Computed values

Ir3Co7 (P3m1), external pressure of 10 GPa by r²SCAN => volume 11.7 Å³/atom
ordered Mg0.5Cd0.5SnSb2 (I-4) by PET-OMat-S+D3(BJ) (machine-learned potential) => volume 34.5 Å³/atom
ordered Hg0.5Cd0.5S0.5Se0.5 (Pmm2) by PET-OMat-S (machine-learned potential) => volume 28.4 Å³/atom
ScRuGe (P-62m) by LAK => volume 16.7 Å³/atom